Compound	Space group	Theory	Remark	Hole eff. mass (directional harmonic avg.) [mₑ]
Cs2KH6N3	Cm	HISS+SOC	doubtful	3.877
BaGa₂O₄ (barium gallate)	P6₃22, no. 182	r2SCAN	doubtful	0.991
BeCdGeTe₄	I-4, no. 82	r2SCAN	-	0.244
ordered MgS₀.₈Te₀.₂	I-4m2, no. 119	PBEsol+D3	-	0.605